According to HSE06 hybrid DFT, the neutral V_Sc defect in ScZrSi (P4/nmm, No. 129) (24-atom cell, chemical potentials of the pure elements) (remark: doubtful: it includes the strain energy of another functional's geometry) has a defect formation enthalpy ΔHf of 4.11 eV.